CaB2GeO6 in R-3 by B3LYP => calculated energy gap 6.7 eV
YV2Ga2 in I4/mmm, P = 20 GPa by r2SCAN => volume per atom 15 A^3/atom
In2Ga2S3Se in Cm, +3% isotropic strain within the (100) plane by r²SCAN+D3(BJ) => E(ε) − E(0) 14.20 meV per atom, avg. in-plane stress (+ = tension) 2.924 GPa
AgBiF4 in I41/amd by HSE06 => calculated energy gap 4.9 eV